Calculated properties

revTPSS gives As2 B1 In2 Sb1 [Imm2, no. 44] a calculated band gap of 0.0 eV.
r2SCAN gives Bi3 Hg4 K1 [P4/mmm, no. 123] (-3% isotropic strain within the (001) plane) an energy relative to the unstrained cell of 7.963 meV/atom and a mean in-plane stress, positive in tension of -1.137 GPa.
HSE06+D3 predicts that XeF2 [I4/mmm] (-1.5% uniaxial strain along [001]) has an electron effective mass of 1.25 m_e.
HSEsol gives Mg3HgSe4 [Pmm2] (remark: doubtful) a hole mass (harmonic mean over directions) of 0.677 m_e.